At the harmonic transition-state theory on r²SCAN+rVV10//rev-vdW-DF2 level, the reaction Rh(CH2CHCH2)(CO)* → Rh(CO)* + CH2CHCH2* on Si-terminated MnP-type RhSi(011) (axes b < a < c) (remark: the same calculation in rev-vdW-DF2 missed its lab check on barriers; only an estimate, as no saddle converged) shows a lg(k_fwd/s⁻¹) at 200 °C of 6.9, a lg(k_fwd/s⁻¹) at 300 °C of 7.9, a lg(k_fwd/s⁻¹) at 400 °C of 8.7 and a log10 of the reverse reaction rate per site in s⁻¹ at unit coverages and 300 °C of 11.0.

At the r²SCAN level, O-vacancy defect near the interface of an amorphous HfO2 film on amorphous InGaZnO4 (4.0 Å deep in the a-InGaZnO4 layer measured from interface 1, bonded to 3 Ga) (remark: one site in one model; shallow levels aren't counted; includes a wider rearrangement of the stack; a lower structure may be missing) shows a most stable charge state over the full EF range of the a-InGaZnO4 bandgap of 2 e.

According to CCSD(T)//ωB97X-D3(BJ), the gas-phase dissociation Re(OMe) → Re + OCH3 (remark: not checked against measurements) has an energy required to break the bond at T = 0 K of 2.72 eV.

According to PBE0-D3(BJ)//ωB97X-D3(BJ), the reactant complex of the gas-phase abstraction Ni(dmap)2 + OH → Ni(CH3N(CH3)CHCH(CH3)O)(dmap) + H2O (doublet; dmap: 1-dimethylamino-2-propoxide) (remark: not checked against measurements) has a ΔH_298 with respect to the isolated reactants of -140.5 kJ mol⁻¹.

At the r²SCAN+rVV10//rev-vdW-DF2 level, loss of a C atom from COH* to the N/Ti-terminated TiN(100) surface, leaving OH* + C* (remark: the same calculation in rev-vdW-DF2 missed its lab check) shows an activation energy (Ea) relative to the adsorbed reactant state of 0.28 eV.

According to LC-ωPBE-D3(BJ)/SMD//B3LYP-D4, the wet-etch step in which HCl in water breaks the Ga-N bond of the GaN cluster model Ga(OH)2(H2O)-NH2 (route starting with metal binding of the new group, in 1 M pre-associated etchant with 3 extra explicit solvent waters) (remark: this method missed its lab check; the change with temperature is unreliable; the metal has fewer neighbors than in many solids, so may react far more easily than its film; the metal may hold too few waters; ωB97M-V's barriers on metals are below measured ones) has a log10 of the per-bond transition state theory rate in s⁻¹ at 80 °C with 1 M preformed etchant complex of 6.4.

According to PBEsol + Boltzmann transport with a constant mean free path, SnZr2C MAX phase in P6_3/mmc (crystal structure from r2SCAN) (remark: not checked against measurements) has a transverse orbital magnetoresistance ratio averaged over three axes for field times mean free path of 100 T nm of 0.83 %, a transverse orbital magnetoresistance ratio averaged over three axes for field times mean free path of 1000 T nm of 26 %, an ordinary (orbital) longitudinal magnetoresistance averaged over three axes at a field–mean-free-path product of 100 T nm of 0.35 % and an ordinary (orbital) longitudinal magnetoresistance averaged over three axes at a field–mean-free-path product of 1000 T nm of 7.9 %.

At the r²SCAN+rVV10 level, wurtzite GaN:Ge with 18.8% cation-site substitution and 6.25% of cation sites vacant for charge compensation (single-domain, fully relaxed Ga36Ge9N48 supercell, one special quasi-random structure) (remark: not checked against measurements) shows an elastic stiffness C11 of 327 GPa, an elastic stiffness C12 of 118 GPa, an elastic stiffness C13 of 85 GPa, an elastic stiffness C33 of 357 GPa and an elastic stiffness C44 of 88 GPa.

According to r²SCAN molecular dynamics, one impact of a neutral 14.3 eV Xe atom on bare Pt(111) (incident at 45° from the normal, on a line that passes 1.63 Å from Pt at the top and 1.95 Å from Pt at the top, slab at 0 K) (remark: not checked against measurements; one trajectory, not a mean) has a final number of broken substrate bonds of 0.00.

According to PBEsol on HSE06 geometries, the N-N pair (N_{O}–N_{O}) in bixbyite In2O3 (charge +1, spin 1/2, about C2 symmetry, nucleus: In with 4 O at 2.12 to 2.16 Å and 2 N at 2.22 Å, 2.22 Å from the atom with the most spin) (remark: the isotropic part lacks core polarization) has a ¹¹⁵In isotropic hyperfine constant of -234 MHz and a b(¹¹⁵In) (A∥ = a + 2b) of 22.7 MHz.

According to PBE0-D3(BJ), the gas-phase reaction Si(CH3)3(OH) → Si(CH3)2(OH) + CH3 (remark: not checked against measurements) has a heat of reaction, ΔH, at 298 K of 376.0 kJ mol⁻¹ and an entropy change on reaction at a temperature of 298 K and a pressure of 1 bar of 167 J/(mol K).

According to LDA, LaYbO3 in its perovskite form (space group 62 (Pnma), zero applied stress, pseudo-cubic basis with c ≥ b ≥ a) (remark: this method missed its lab check) has an a-axis lattice constant of 4.118 Å, a lattice constant b of 4.122 Å, a lattice constant c of 4.122 Å and a formula-unit volume of 69.94 Å³.

At the detailed balance with unit sticking on r²SCAN+rVV10//rev-vdW-DF2 level, adsorbed CH3CHCHC(CH3)O on Al-terminated θ-CuAl2(001) (remark: the same calculation in rev-vdW-DF2 missed its lab check on binding energies) shows a log10(k_des/s⁻¹) at 200 °C of -8.8, a log10(k_des/s⁻¹) at 300 °C of -4.0 and a log10(k_des/s⁻¹) at 400 °C of -0.6.

According to r²SCAN, an In atom (bonded to 5 O; to 6 O without the defect; 3.51 Å from the defect) at an O vacancy holding two H (charge 0; as two H on metals; the missing O was bonded to 1 In, 1 Ga and 1 Zn; nearest metals Zn at 1.9 Å, Ga at 1.9 Å, In at 2.3 Å, Zn at 3.4 Å and Zn at 3.5 Å) in a-InGaZnO (In:Ga:Zn = 5:1:6) (remark: not checked against measurements; a learned potential made the glass; with the core hole its sign may differ) has an initial-state In 1s core-level binding energy shift relative to the In average in the defect-free film of -0.12 eV and an In 1s BE shift (initial state only, same atom, defective minus pristine) of -0.13 eV.

At the HSE level, F on O's site next to a vacancy of O in HfO2 in Pca21 (in its lowest form at each charge) (remark: not checked against measurements) shows a (+1/0) donor level above the valence band of 5.08 eV, a rate of change with pressure of ET − EV for the (+1/0) level of 4 meV/GPa and a rate of change with pressure of EC − ET for the (+1/0) level of 4 meV/GPa.

At the rev-vdW-DF2 level, the Mg adatom defect in free-standing monolayer WSe2 (2H phase) (remark: not checked against measurements) shows a binding energy of the free neutral atom to the sheet (positive if bound) of 0.27 eV.

At the B3LYP-D4/C-PCM with no outer waters level, aqueous [Cu(C4H4NO2)(H2O)] (linear, singlet, ligand bound by 1 amide N; ligand, in any protonation state: succinimidate) shows a bond length from Cu to the ligand's amide N of 1.879 Å and a Cu–OH₂ distance of 1.928 Å.

At the ωB97X-D3(BJ) level, gaseous GeHMe2⁻ (singlet, anion of: hydridodimethylgermanium) shows a Hirshfeld partial charge on germanium of -0.24 e, a Hirshfeld atomic charge of the terminal H on the Ge centre of -0.17 e and a Hirshfeld charge on each CH3 ligand of -0.29 e.

At the HSE level, C on O's site in alpha-quartz SiO2 in P3221 (net spin 0 μB at charge +2 and 1 μB at charge +1) (remark: one charge is never the lowest (negative U); such values missed their lab check) shows a structural relaxation energy of the q = +2 state from the atomic positions of the q = +1 state of 1.53 eV, an electron–phonon coupling strength (Huang–Rhys factor) in charge state +2, from the geometry of charge state +1 of 23, an effective harmonic phonon energy of the q = +2 potential energy curve in the +2/+1 configuration coordinate diagram of 59 meV, a structural relaxation energy of the q = +1 state from the atomic positions of the q = +2 state of 1.56 eV, an electron–phonon coupling strength (Huang–Rhys factor) in charge state +1, from the geometry of charge state +2 of 23 and an effective harmonic phonon energy of the q = +1 potential energy curve in the +2/+1 configuration coordinate diagram of 61 meV.

According to HSE06 + Boltzmann transport with a constant mean free path, RuZrAs in P-62m (crystal structure from r2SCAN) (remark: not checked against measurements) has a transverse orbital magnetoresistance ratio averaged over three axes for field times mean free path of 100 T nm of 1.6 %, a transverse orbital magnetoresistance ratio averaged over three axes for field times mean free path of 1000 T nm of 33 %, an ordinary (orbital) longitudinal magnetoresistance averaged over three axes at a field–mean-free-path product of 100 T nm of 0.80 % and an ordinary (orbital) longitudinal magnetoresistance averaged over three axes at a field–mean-free-path product of 1000 T nm of 16 %.

At the GGA-PBEsol level, Sn2Cu2Y in P4/nmm (crystal structure from r2SCAN) shows an average Fermi velocity of 7.06 ×10⁵ m/s.

At the HSE level, a Si dangling bond (backed by two Ge and one Si) with added Cl near the interface of HfO2/SiO2 on Si0.75Ge0.25(001) strained to Si (0.6 Å into the Si0.75Ge0.25 from interface 4, the lower (001) face of Si0.75Ge0.25 against SiO2) (remark: one site in one model; shallow levels aren't counted; a lower structure may be missing) shows a thermodynamically stable charge state for all Fermi levels in the Si0.75Ge0.25 gap of 0.00 e.

At the HSE level, migration of the Mn interstitial in cubic GaAs (path: the lowest for long-range travel, charge +2) (remark: the same calculation in r2SCAN missed its lab check) shows an activation volume for migration (positive when the barrier increases with pressure) of 3.6 Å³, a strain derivative of the migration barrier for biaxial strain in the (001) plane (tensile positive) of -18 meV/%, a minimum strain derivative of the migration barrier over orientations, uniaxial stress along [110] (tensile strain positive) of -20 meV/% and a highest change in migration barrier per unit tensile strain over all orientations, uniaxial stress along [110] of 1 meV/%.

At the r²SCAN+rVV10 with HSE06 band edges level, Si on the S site in 2H-MoS2 (remark: such peaks were too low in GaN) shows a vertical emission energy for radiative hole capture by the -2 state of 1.00 eV.